Within r2SCAN+rVV10, inverse spinel Zn2SnO4 (space group Imma) is found to have an average volume per atom of 11.5 A^3/atom.
Within DFT (r2SCAN), Ni₃TiSi₂ (space group C2/m) is found to have an average volume per atom of 12.3 A^3/atom.